DFT results

We ran GGA-PBEsol on Fe4 Mn1 Ni1(010) (Amm2, orthorhombic) (5.7 Å thick film) and found that its WF is 4.13 eV.
We ran HSE06 on a neutral Rh-on-Ge antisite defect (site 1 of 3) in Ge4 Ir3 La2 Rh1 (P4̄m2, tetragonal) (30-atom host supercell) and found that its density of states within about 0.4 eV of the Fermi energy is 0.415 states/eV per atom.
When a neutral Cd vacancy (site 3 of 3) in Cd3 Hg1 Te6 Zn2 (P3m1, trigonal) (36-atom cell, chemical potentials of the pure elements) is calculated with GGA-PBEsol (remark: doubtful), the E_f is 2.01 eV.
When Ge1 Ni1 Pd1 (P4/nmm, tetragonal) is calculated with r²SCAN, the a-axis lattice constant is 3.609 Å and the cell length c is 6.215 Å. When Ge1 Ni1 Pd1 (P4/nmm) is measured, a = 3.595, c = 6.272 Å (PbFCl type, X-ray diffraction).